| Compound | Space group | Case | Theory | Remark | Result |
|---|---|---|---|---|---|
| MgIn2HfO6 | R-3 | lattice fixed to that of MgLa2HfO6 | SevenNet-l3i5 (machine-learned potential) | - | isotropic shear modulus μ (Hill approximation) 48.03 GPa; E_VRH 122.3 GPa; single-crystal elastic constant C11 187.5 GPa; single-crystal elastic constant C12 84.15 GPa; single-crystal elastic constant C13 38.88 GPa; single-crystal elastic constant C33 134.4 GPa |
| IrCo | Pm-3m | lattice fixed to that of IrAl | DFT-r2SCAN | - | net magnetization 1.67 Bohr magnetons per atom |
| Na2InBiBr6 | R3 | - | DD-RSH-CAM | - | calculated energy gap 3.19 eV |
| CrNi2In | Pm-3m | - | MACE-MPA-0 (machine-learned potential) | without LO-TO splitting | highest optical phonon frequency at Γ 272 cm^-1 |